Calculated properties

Pt<sub>4</sub>Au<sub>2</sub>InGa (P4/mmm, no. 123) | PET-MAD-S 1.6 (machine-learned potential) | stiffness matrix element C44: 52.38 GPa | Hill-averaged Poisson ratio: 0.361 | polycrystalline longitudinal sound velocity: 3.583 km s⁻¹ | transverse acoustic velocity v<sub>T</sub> in polycrystalline form: 1.669 km s⁻¹ | θ<sub>D</sub> from the mean sound velocity: 220.7 K
scheelite SrWO<sub>4</sub>, +1.5% uniaxial strain parallel to [110] | DD-RSH-CAM | calculated band gap E<sub>g</sub>: 7.8 eV
Y<sub>4</sub>AsSb<sub>2</sub>Se (P2/m, no. 10) | r2SCAN | a: 7.344 Å | length of lattice vector b: 4.242 Å | lattice parameter c: 7.362 Å | mass density: 5.780 g cm⁻³ | average nearest-neighbor distance ⟨d<sub>NN</sub>⟩: 2.965 Å
Ti<sub>6</sub>Al<sub>3</sub>C<sub>2</sub>N (P6<sub>3</sub>22, no. 182), ε<sub>biax</sub> = -1.5% in the (0001) plane | MGGAC | calculated band gap E<sub>g</sub>: 0.0 eV
ordered Zr<sub>0.25</sub>Ti<sub>0.75</sub>Se<sub>3</sub> (Cm, no. 8), uniaxial [100] strain of +1%, laterally clamped | rev-vdW-DF2 | near-Fermi-level density of states (DOS, window half-width ≈ 0.4 eV): 0.232 states/eV per atom | strain-induced change in total energy: 0.627 meV atom⁻¹ | uniaxial tensile stress (negative in compression): 0.976 GPa
Hf<sub>2</sub>TeSH<sub>2</sub>Br<sub>2</sub> (Pm, no. 6) | SevenNet-l3i5+D3(BJ) (machine-learned potential) | bulk modulus B: 63 GPa
Rb<sub>2</sub>YBiS<sub>4</sub> (P2/m, no. 10) | r2SCAN | mass density: 4.403 g cm⁻³ | average nearest-neighbor distance ⟨d<sub>NN</sub>⟩: 2.925 Å | a: 7.158 Å | length of lattice vector b: 4.108 Å | lattice parameter c: 8.012 Å | cell angle beta (conventional cell): 107.1 °
Mn<sub>2</sub>CrSi (I4/mmm, no. 139) | PBEsol (remark: doubtful) | bulk modulus B: 217 GPa
LaEuAg2Cu2Ge4 (C222) | PBEsol | near-Fermi-level density of states (DOS, window half-width ≈ 0.2 eV): 0.757 states/eV per atom | DOS spin polarization near E<sub>F</sub>: 61.88 % | largest single-site spin moment (m<sub>max</sub>): 6.723 μB
Ir<sub>2</sub>Co<sub>4</sub>PtGeSi<sub>4</sub> (I4mm, no. 107) | r2SCAN | magnetic moment per atom: 0.3 μB per atom
UIr<sub>2</sub>Si<sub>2</sub> (I4/mmm, no. 139) | r2SCAN | magnetic moment per atom: 0.0 μB per atom
Rb<sub>2</sub>CaMgSb<sub>2</sub> (P-4m2, no. 115), +0.5% uniaxial strain parallel to [001] | GW (G₀W₀@PBEsol) | calculated direct band gap: 1.855 eV
ordered Si<sub>2.5</sub>Ge<sub>1.5</sub>C (R3m, no. 160) | HSE06 (remark: doubtful: it includes the strain energy of another functional's geometry) | heat of formation: 0.4 eV/atom
NbCo<sub>4</sub>Mo<sub>5</sub> (P4/mmm, no. 123), with the lattice vectors of NbW<sub>4</sub>Mo<sub>5</sub> | PBEsol | calculated band gap E<sub>g</sub>: 0.0 eV
BaAlAsPO<sub>8</sub> (P3m1, no. 156), +5.4% [1-100]/[0001] shear strain | HSE06 | calculated band gap E<sub>g</sub>: 0.0 eV
spinel ZnTi<sub>2</sub>O<sub>4</sub>, ε<sub>biax</sub> = -2% in the (111) plane | PET-MAD-S 1.6 (machine-learned potential) | average volume per atom: 11 Å³ per atom